Calculated properties

Cu4As in I4/m was studied in SOGGA, where its formation energy equals 0.01 eV/atom.
Pb3Zn3Te4Se2 in P1 was studied in rVV10, where its formation energy equals -0.28 eV/atom.
Within DFT (r2SCAN), Pd2PtSn4 in C2/m is found to have a volume of 20.7 Å³/atom.
ZnSiSbAs in I212121 was studied in PET-MAD-S 1.6 (machine-learned potential), where its shear modulus (Hill average) equals 36.69 GPa, its Young's modulus (Hill average) equals 91.34 GPa, its highest zone-centre vibration of the computed cell equals 359.5 cm⁻¹, its energy of mixing from ZnSiAs2 and ZnSiSb2 in the I-42d structure equals 36.52 meV/atom, its Poisson's ratio (Hill average) equals 0.245 and its longitudinal speed of sound in a polycrystal equals 4.694 km/s.
ScAuAg in I4mm (+2% uniaxial strain along [110]) was studied in PET-MAD-S 1.6 (machine-learned potential) (remark: without LO-TO splitting), where its highest zone-center phonon equals 218 cm-1.
Within DFT (PBEsol), VNi2Al in Fm-3m is found to have a formation energy of -0.40 eV/atom.
CdHgSTe in Cm (shear strain of +1.2% between the [010] and [001] directions) was studied in PET-OMAD-S (machine-learned potential) (remark: without LO-TO splitting), where its highest zone-center phonon equals 273 cm-1.
LiHBrI in Pm was studied in DFT (PBEsol), where its lowest optical phonon at the zone centre (negative if imaginary) equals 22.16 cm⁻¹, its mean electronic relative permittivity equals 3.814 and its long-wavelength refractive index (mean over directions) equals 1.953.
AuGa5 in P-62m was studied in r²SCAN+SOC, where its volume equals 17.9 Å³/atom.
SrMn2Cl6 in P-31m was studied in hybrid DFT (HSE06), where its elastic constant C33 equals 41.89 GPa, its elastic constant C44 equals 17.03 GPa, its largest spin moment on one atom equals 4.631 μB, its Poisson's ratio (Hill average) equals 0.325, its longitudinal speed of sound in a polycrystal equals 4.281 km/s and its transverse speed of sound in a polycrystal equals 2.178 km/s.
Within DFT (PBEsol), ScZn3GaSe6 in R3m is found to have a bulk modulus of 55 GPa.
Within HSE06+D3(BJ), HfSn2S5Se in Cm is found to have a calculated band gap of 1.33 eV.
Within MS2, Sc2RuIn in P4/mmm (remark: doubtful) is found to have a mean Fermi velocity of 5.698 10⁵ m/s.
Within PET-MAD-S 1.6 (machine-learned potential), HfZrO4 in I41/a is found to have a volume of 11.2 Å³/atom.
Within LAK, InZn2Sn in Fm-3m (remark: doubtful) is found to have a mean Fermi velocity of 9.942 10⁵ m/s.
Within HSE06+BSE, α-V2O5 in Pmmn (+1% biaxial strain in the (001) plane, other dimensions held) is found to have a binding energy of the lowest direct exciton of 1.252 eV and an energy of the lowest bright exciton of 2.905 eV.